First-principles data

Crystal; Space group; Theory; Remark; Result; observed
Na2MnSnSe4; I-4; HSE06; doubtful: it relaxed to a cell whose proportions differ from the given one's by over 8%; average electron effective mass 0.32 m₀; -
L12 MnPd3; Pm-3m; HSE06; -; lowest optical phonon frequency at Γ (imaginary shown as negative) 139.6 cm^-1; -
L12 FePd3; Pm-3m; r2SCAN+SOC; -; calculated band gap 0.00 eV; band gap 0 eV (a metal, no gap)
BeGeP2; I-42d; PBEsol; doubtful; "average ε_∞ 10.79; direction-averaged n(0) 3.286"; -